Computed values

1. CaHfO2F2 [R3m]: SevenNet-l3i5 (machine-learned potential) (remark: without LO-TO splitting) maximum zone-center phonon frequency (no LO-TO splitting) 656 cm-1
2. tetragonal Ti2NbN3 [No. 139]: PET-OMat-S (machine-learned potential) (remark: without LO-TO splitting) maximum zone-center phonon frequency (no LO-TO splitting) 566 cm-1
3. FePdNi2 [I4/mmm]: MACE-MPA-0 (machine-learned potential) (remark: without LO-TO splitting) maximum zone-center phonon frequency (no LO-TO splitting) 229 cm-1
4. Sn3ZnO4 [Pmm2]: MACE-MPA-0+D3(BJ) (machine-learned potential) (remark: without LO-TO splitting) maximum zone-center phonon frequency (no LO-TO splitting) 529 cm-1
5. tetragonal PtNiGeSi [No. 99]: DFT-PBEsol (remark: without LO-TO splitting) maximum zone-center phonon frequency (no LO-TO splitting) 301 cm-1
6. tetragonal CoPdNi [No. 107]: DFT-PBEsol (remark: without LO-TO splitting) maximum zone-center phonon frequency (no LO-TO splitting) 268 cm-1
7. monoclinic TiPt2S2Se4 [No. 8]: PET-MAD-S 1.6+D3(BJ) (machine-learned potential) (remark: without LO-TO splitting) maximum zone-center phonon frequency (no LO-TO splitting) 350 cm-1
8. orthorhombic SiCO4 [No. 20]: DFT-PBE (remark: without LO-TO splitting) maximum zone-center phonon frequency (no LO-TO splitting) 1176 cm-1
9. rhombohedral CdGePAs [No. 160]: DFT-PBEsol (remark: without LO-TO splitting) maximum zone-center phonon frequency (no LO-TO splitting) 303 cm-1
10. L10 NiPd [No. 123]: EAM (force field) (remark: without LO-TO splitting) maximum zone-center phonon frequency (no LO-TO splitting) 254 cm-1
11. monoclinic lithium zinc orthogermanate [No. 12]: MACE-MPA-0 (machine-learned potential) (remark: without LO-TO splitting) maximum zone-center phonon frequency (no LO-TO splitting) 578 cm-1
12. tetragonal Th2Ag [No. 140]: DFT-PBEsol (remark: without LO-TO splitting) maximum zone-center phonon frequency (no LO-TO splitting) 159 cm-1
13. Ti3TaNi2Al6 [P2/m]: SevenNet-0 (machine-learned potential) (remark: without LO-TO splitting) maximum zone-center phonon frequency (no LO-TO splitting) 352 cm-1
14. TiNbRu2 [P4/mmm]: PET-OMat-S (machine-learned potential) (remark: without LO-TO splitting) maximum zone-center phonon frequency (no LO-TO splitting) 290 cm-1
15. trigonal HfSiC2 [No. 156]: PET-OMAD-S (machine-learned potential) (remark: without LO-TO splitting) maximum zone-center phonon frequency (no LO-TO splitting) 779 cm-1
16. hexagonal KMo2AgC2 [No. 187]: DFT-PBEsol (remark: without LO-TO splitting) maximum zone-center phonon frequency (no LO-TO splitting) 623 cm-1
17. orthorhombic PtPdSi2 [No. 26]: DFT-PBEsol (remark: without LO-TO splitting) maximum zone-center phonon frequency (no LO-TO splitting) 392 cm-1
18. tetragonal Sc3InAlN5 [No. 107]: SevenNet-l3i5 (machine-learned potential) (remark: without LO-TO splitting) maximum zone-center phonon frequency (no LO-TO splitting) 736 cm-1
19. monoclinic CuAlI4 [No. 12]: PBE+D3(BJ) (remark: without LO-TO splitting) maximum zone-center phonon frequency (no LO-TO splitting) 285 cm-1
20. trigonal TiMoN2 [No. 164]: DFT-PBE (remark: without LO-TO splitting) maximum zone-center phonon frequency (no LO-TO splitting) 593 cm-1
21. orthorhombic InGaAlAs3 [No. 44]: MACE-MPA-0 (machine-learned potential) (remark: without LO-TO splitting) maximum zone-center phonon frequency (no LO-TO splitting) 328 cm-1
22. monoclinic Fe5Co2Ni3 [No. 10]: PET-OMat-S (machine-learned potential) (remark: without LO-TO splitting) maximum zone-center phonon frequency (no LO-TO splitting) 289 cm-1
23. monoclinic TiTaGe2Si2 [No. 5]: PET-MAD-S 1.6 (machine-learned potential) (remark: without LO-TO splitting) maximum zone-center phonon frequency (no LO-TO splitting) 362 cm-1
24. VPtNi [Imm2]: MACE-MPA-0 (machine-learned potential) (remark: without LO-TO splitting) maximum zone-center phonon frequency (no LO-TO splitting) 220 cm-1